Computed values

crystal & method & remark & result \\
\hline
amorphous C:H (29 at.% H, 2.306 g/cc) & r2SCAN+rVV10 & a learned potential made the glass & Young's modulus (Y) 294 GPa; average coordination number Z 3.40; average nearest-neighbor bond length 1.474 Å; formation energy 0.287 eV/atom; pressure (−Tr(σ)/3) 11 GPa \\
amorphous indium-silicon-tellurium-selenium (13 at.% In, 22 at.% Si, 42 at.% Te and 23 at.% Se) & r2SCAN+rVV10 & a learned potential made the glass & mass density ρm 4.504 g/cm^3; Young's modulus (Y) 17.2 GPa; average coordination number Z 2.84; average nearest-neighbor bond length 2.575 Å; formation energy -0.228 eV/atom \\